Calculated properties

Compound; System; Functional; Remark; Result
dissociation of surface-bound SiH3N(C(CH3)(NCH3))(CH3) into surface-bound SiH2N(C(CH3)(NCH3))(CH3) and H on Ni/Si-terminated NiSi(010) (axes b < a < c); -; RPBE//rev-vdW-DF2; it probably has a faster way to split; "intrinsic activation energy of the surface step, from the adsorbed reactant 0.47 eV; TS energy vs. gas-phase reactant -0.04 eV"
Co(CO)3(NO)_ad → Co(CO)2(NO)_ad + CO_ad on Cl-precovered CoSi2(111) (Si-term., 8.1 Cl_ad/nm²); 1.12 nm² cell; optB88-vdW//rev-vdW-DF2; "the same calculation in rev-vdW-DF2 missed its lab check on clean surfaces' barriers; the surface itself rearranges"; "intrinsic activation energy of the surface step, from the adsorbed reactant 1.52 eV; TS energy vs. gas-phase reactant 1.09 eV"
the reaction cyclo[CCHCH2CH2CHCHCH2CH]* → cyclo[CCH2CH2CHCCHCH2CH]* + H* on Pt(111); -; RPBE//rev-vdW-DF2; -; intrinsic activation energy of the surface step, from the adsorbed reactant 0.68 eV
splitting of surface-bound SiH3N(CH3)2 into adsorbed SiH2N(CH3)2 and one hydrogen adatom on the silicon-terminated (10-12) face of NbSi2 precovered with 6.5 bromine atoms per square nanometer; 1.53 nm² cell; optB88-vdW//rev-vdW-DF2; "the same calculation in rev-vdW-DF2 missed its lab check on clean surfaces' barriers; the surface itself rearranges; the layer rearranges into a higher form than its reference, and a lower one may exist; getting through the layer probably has a higher barrier"; "intrinsic activation energy of the surface step, from the adsorbed reactant 0.70 eV; TS energy vs. gas-phase reactant 0.15 eV"
splitting of adsorbed SiCl4 into adsorbed SiCl3 and one Cl adatom on the Si-terminated (112) face of tetragonal WSi2 precovered with chlorine at an areal density of 8.0 atoms/nm²; 1.24 nm² cell; r2SCAN+rVV10//rev-vdW-DF2; "the same calculation in rev-vdW-DF2 missed its lab check on clean surfaces' barriers; the surface itself rearranges; the layer has a lower arrangement that the search missed; the barrier may be too high, as the path starts above the reactants' lowest state; the layer rearranges into a higher form than its reference, and a lower one may exist; may include a further rebuilding of the surface"; intrinsic activation energy of the surface step, from the adsorbed reactant 3.22 eV
TaN(10-11) surface reaction Ta(CH3)Cl2* → Ta(CH3)Cl* + Cl* (ε phase, N-terminated slab); -; RPBE//rev-vdW-DF2; -; intrinsic activation energy of the surface step, from the adsorbed reactant 0.29 eV
the reaction SiH3CH3* → SiH2CH3* + H* on Si-terminated PtSi(011) (axes b < a < c) precovered with 5.1 F per nm²; 1.58 nm² cell; RPBE//rev-vdW-DF2; "it may split as it lands; the reactant is unbound in this method, so this means little"; intrinsic activation energy of the surface step, from the adsorbed reactant 0.51 eV
reaction MoH2(EtCp)2* → MoH2(cyclo[C(CH2CH2)CHCHCHCH])(EtCp)* + H* on Mo(110) precovered with 9.1 CO per nm²; 1.75 nm² cell; RPBE//rev-vdW-DF2; "an adsorbate's ring lies on the surface, and has nearly left its metal; an adsorbed state may be short-lived; the barrier may be far too high, as the path may not begin at the reactant's lowest pose; the reactant is unbound in this method, so this means little"; intrinsic activation energy of the surface step, from the adsorbed reactant 3.02 eV